DFT results

Crystal	Space group	Theory	Computed band gap [eV]
PtSr₄O₆	R3̄c, #167	HSE06	3.96